Nb2C [P-3m1], dilute-limit Mg incorporation / r2SCAN / E_sol(Mg_Nb) 1.65 eV / Nb-site substitutional solution enthalpy of Mg at solute saturation 1.65 eV / volume change per Mg atom substituting for Nb 0.5 Å³